Computed values

Formula  Symmetry  System  Functional  Computed electronic band gap [eV]
MgCrO4 (magnesium chromate)  Cmcm, no. 63  -  HSE06  3.8
CrInO4Sr  Pnma, no. 62  -  HSE06  3.9
C6Fe2N6Os  P-31m, no. 162  ISPIN = 1  r2SCAN  0.6
gamma-magnesium hydride  Pbcn, no. 60  -  HSE06  4.7
spinel Ni3O4  -  -  r2SCAN+U  0.0
C3HS5Br  P1, no. 1  -  HSE06  1.8
HK2O4Ta  Cm, no. 8  -  HSE06  3.8
Fe3Ge  Fm-3m  -  r2SCAN  0.0
cubic perovskite caesium tantalate  -  -  HSE06  3.1
Cs2Te3  Cmc21  -  DD-r2SCANH with spin-orbit coupling  1.3
Ge2Li2Se5  Cmc2_1, no. 36  -  HSE06  2.6
CdF7RbZr  Cmcm, no. 63  -  PBE0  8.2
Cs2KS4Ta  P2_13, no. 198  -  HSE06  4.0
Co5Zn  P-3m1, no. 164  -  r2SCAN  0.0
F6KLuPb  P-6, no. 174  -  PBE  4.7
BC2NaO6  C222_1, no. 20  -  HSE06  7.7